Computed values

| formula | space group | theory | net magnetization [μB/atom] |
|---|---|---|---|
| cubic HfMnAuRh | F-43m, No. 216 | SOGGA11 | 1.1 |